compound  case  method  remark  result
amorphous Si$_{3}$N$_{4}$ with 4.3×10¹⁴ cm⁻² NH$_{2}$ and 4.3×10¹⁴ cm⁻² NH  reaction N-H* + Ru(EtCp)(NC4H4) → N-Ru(EtCp)* + pyrrole (Ru(EtCp)(NC4H4) = (ethylcyclopentadienyl)(pyrrolyl)ruthenium), 1.16 nm² periodic slab model  rev-vdW-DF2//r2SCAN+rVV10  not checked against measurements; its edge-sharing tetrahedra may be unusually reactive; one patch of a glass that a learned potential made; the slab has a lower form  reaction energy (from the separated reactants to the separated products, with the surface annealed) 0.66 eV
amorphous HfO2 with 6.7 OH per nm²  reaction Hf(NMe2)4 → HfC8H24N4(H)* (in which the surface's O-H bond parts, with what it took from the surface in brackets; Hf(NMe2)4 = tetrakis(dimethylamido)hafnium) at a full inhibitor layer of butyltrihydroxysilane (bound by Si(nBu)(OH)3 + OH* → SiC4H11O3* + H2O; 4.2 per nm²), less one molecule per cell,, 1.19 nm² cell  ωB97M-V//r2SCAN+rVV10  not checked against measurements; one patch of a glass that a learned potential made; the reference layer relaxed to a lower form  reaction energy (from the separated reactants to the adsorbed products) -1.82 eV
bare Ru(0001)  reaction HfCl4 → HfCl3* + Cl* at a full inhibitor layer of butyltrihydroxysilane (bound by Si(nBu)(OH)3 → SiC4H11O3* + ½ H2; 5.1 per nm²), 1.57 nm² cell  rev-vdW-DF2//r2SCAN+rVV10  not checked against measurements; the inhibitors move aside, over an unknown barrier  reaction energy (from the separated reactants to the adsorbed products) -0.18 eV
Ru(chd)(CO)$_{3}$-dosed a-Al$_{2}$O$_{3}$, 7.2 OH/nm², i.e. Ru(chd)(CO)$_{3}$ → Ru(chd)(CO)$_{2}$* + CO  reaction Ru(chd)(CO)2* + H2 → Ru(chd)(CO)2(H2) (which leaves the surface), 1.11 nm² periodic slab model  rev-vdW-DF2//r2SCAN+rVV10  not checked against measurements; one patch of a glass that a learned potential made; the slab has a lower form  reaction energy (from the separated reactants to the adsorbed products) 0.09 eV; reaction energy (from the separated reactants to the separated products) 0.76 eV; desorption energy of the gaseous product 0.67 eV
bare W(110)  reaction Hf(NMe2)4 → C8H23HfN4* + H* (by C-H scission; Hf(NMe2)4 = tetrakis(dimethylamido)hafnium) at a full inhibitor layer of phenol (bound by phenol → C6H5O* + ½ H2; 2.7 per nm²), 1.48 nm² cell  r2SCAN+rVV10  not checked against measurements; a product has no bond to the surface, and might desorb  reaction energy (from the separated reactants to the adsorbed products) -0.24 eV
bare copper(111)  reaction [C6H6N]* + SiH3(NSi2H6) → NSi2H6* + [C6H6N]SiH3 at a full inhibitor layer of aniline (bound by aniline → C6H6N* + ½ H2; 5.4 per nm²), less one molecule per cell,, 1.48 nm² periodic slab model  r2SCAN+rVV10  not checked against measurements; other bonds change too  reaction energy (from the separated reactants to the separated products) 0.13 eV
low-cristobalite SiO$_{2}$(101) carrying 4.9 Si-H moieties per nm²  reaction Mo(CO)6 → Mo(CO)5* + CO, 1.63 nm² periodic slab model  optB88-vdW//r2SCAN+rVV10  not checked against measurements  reaction energy (from the separated reactants to the adsorbed products) 0.66 eV; reaction energy (from the separated reactants to the separated products) 0.82 eV; desorption energy of the gaseous product 0.16 eV
bare TiN(100)  reaction Mo(CO)6 → Mo(CO)5* + CO* at a full inhibitor layer of ethanol (bound by EtOH → C2H5O* + ½ H2; 6.7 per nm²), 1.78 nm² cell  r2SCAN+rVV10  not checked against measurements  reaction energy (from the separated reactants to the adsorbed products) 0.40 eV
bare molybdenum(110)  reaction [O]* + MoO2Cl2 → Cl* + [O]MoO2Cl* at a full inhibitor layer of acetic acid (bound by AcOH → C2H3O* + O* + ½ H2; 3.9 per nm²), 1.54 nm² periodic slab model  optB88-vdW//r2SCAN+rVV10  not checked against measurements; what leaves is a radical  reaction energy (from the separated reactants to the separated products) 3.64 eV
bare cobalt(0001)  reaction CoCp(CO)2 → Co(CO)2* + C5H5* (CoCp(CO)2 = dicarbonyl(cyclopentadienyl)cobalt) at a full inhibitor layer of (dimethylamino)trimethylsilane (bound by SiMe3(NMe2) → SiC5H14N* + ½ H2; 2.0 per nm²), less one molecule per cell,, 1.47 nm² periodic slab model  r2SCAN+rVV10  not checked against measurements; other bonds change too  reaction energy (from the separated reactants to the adsorbed products) -2.65 eV
w-CoO(0001) with a bridging OH density of 5.7 × 10¹⁴ cm⁻² (Co native oxide model)  reaction Ru(tmm)(CO)3 → Ru(tmm)(CO)2* + CO (Ru(tmm)(CO)3 = tricarbonyl(trimethylenemethane)ruthenium) at a full inhibitor layer of butanethiol (bound by BuSH + OH* → C4H9S* + H2O; 5.7 per nm²), less one molecule per cell,, 1.40 nm² periodic slab model  HSE06-D3(BJ)//r2SCAN+rVV10  not checked against measurements; other bonds change too  reaction energy (from the separated reactants to the adsorbed products) 2.01 eV; reaction energy (from the separated reactants to the separated products) 1.76 eV
bare platinum(111)  reaction [C5H4N]* + MoCl5 → Cl* + [C5H4N]MoCl4* at a full inhibitor layer of pyridine (bound by pyridine → C5H4N* + ½ H2; 4.2 per nm²), 1.67 nm² periodic slab model  optB88-vdW//r2SCAN+rVV10  not checked against measurements  reaction energy (from the separated reactants to the adsorbed products) -0.44 eV